DFT results

At the optB88-vdW//rev-vdW-DF2 level, surface-bound C6H6 on the (0001) facet of ruthenium (simulation cell of 1.59 nm² in the surface plane) (remark: not checked against measurements) shows a mean adsorption energy (per adsorbate, negative for favorable adsorption) at a surface density of 0.6 nm⁻² of -2.22 eV, a mean adsorption energy (per adsorbate, negative for favorable adsorption) at a surface density of 1.3 nm⁻² of -2.10 eV, a mean adsorption energy (per adsorbate, negative for favorable adsorption) at a surface density of 1.9 nm⁻² of -2.02 eV and a mean adsorption energy (per adsorbate, negative for favorable adsorption) at a surface density of 2.5 nm⁻² of -1.88 eV.